Calculated properties

GGA-PBEsol predicts that trigonal MgIn2HfO6 (P-3m1) (+1.5% uniaxial deformation along [11-20]) has an elastic strain energy of 1.025 meV/atom and a uniaxial tensile stress (negative in compression) of 1.784 GPa. PET-OMat-S (machine-learned potential) gives orthorhombic Si2N2O (Cmc21) (-2% uniaxial deformation along [100]) an elastic strain energy of 4.270 meV/atom and a uniaxial tensile stress (negative in compression) of -5.387 GPa. CHGNet 0.3.0+D3(BJ) (machine-learned potential) gives monoclinic ZrPtS2Se2 (C2/m) (+0.5% (100) biaxial strain) an elastic strain energy of 0.200 meV/atom and an average in-plane stress (tensile positive) of 0.276 GPa. LCBOP (force field) gives cubic diamond (C) ((001)-plane biaxial strain: +3.6%, cell clamped out of plane) an elastic strain energy of 48.77 meV/atom and an average in-plane stress (tensile positive) of 34.84 GPa. GGA-PBE gives Hf4NbN5 (I4/mmm) (+2.4% biaxial strain in the (100) plane, other dimensions held) an elastic strain energy of 24.21 meV/atom and an average in-plane stress (tensile positive) of 13.45 GPa. CHGNet 0.3.0 (machine-learned potential) predicts that rhombohedral double perovskite Ba2BiTaO6 (+3% (10-10) biaxial strain) has an elastic strain energy of 9.081 meV/atom and an average in-plane stress (tensile positive) of 3.640 GPa. non-SCC DFTB (tight binding) gives beta-cristobalite SiO2 (Fd-3m) (+2.4% uniaxial deformation along [111]) an elastic strain energy of 6.145 meV/atom and a uniaxial tensile stress (negative in compression) of 5.101 GPa. SevenNet-l3i5 (machine-learned potential) gives tetragonal RuCoSi2 (P4/mmm) (+1.5% (001) biaxial strain) an elastic strain energy of 1.991 meV/atom and an average in-plane stress (tensile positive) of 1.901 GPa. SevenNet-l3i5 (machine-learned potential) gives Ba2SrTi3O9 (Cmmm) (+1.5% biaxial strain in the (001) plane) an elastic strain energy of 5.327 meV/atom and an average in-plane stress (tensile positive) of 4.317 GPa. PET-OMAD-S (machine-learned potential) gives LuTaO4 (P2/c) (-1.5% biaxial strain in the (001) plane) an elastic strain energy of 3.085 meV/atom and an average in-plane stress (tensile positive) of -2.832 GPa. MEAM (force field) predicts that 33R-SiC (+3% uniaxial deformation along [11-20]) has an elastic strain energy of 10.03 meV/atom and a uniaxial tensile stress (negative in compression) of 10.28 GPa. PET-OMat-S (machine-learned potential) predicts that monoclinic Nb2W3C2N3 (Pm) (+2% (010) biaxial strain) has an elastic strain energy of 20.19 meV/atom and an average in-plane stress (tensile positive) of 14.39 GPa. CHGNet 0.3.0 (machine-learned potential) predicts that cubic Fe7Ni (Im-3m) (-1.6% (111) biaxial strain) has an elastic strain energy of 3.905 meV/atom and an average in-plane stress (tensile positive) of -3.421 GPa. PET-OMat-S (machine-learned potential) predicts that Cd4HgTe5 (R3m) (-0.8% biaxial strain in the (0001) plane) has an elastic strain energy of 0.890 meV/atom and an average in-plane stress (tensile positive) of -0.508 GPa. CHGNet 0.3.0+D3(BJ) (machine-learned potential) gives tetragonal TiGeO4 (P-421m) (-1.5% (001) biaxial strain) an elastic strain energy of 4.390 meV/atom and an average in-plane stress (tensile positive) of -4.906 GPa. GGA-PBEsol predicts that monoclinic MgAlSe2I (P2/m) (under +1.8% shear between [001] and [010]) has an elastic strain energy of 0.309 meV/atom and a τ of 0.204 GPa.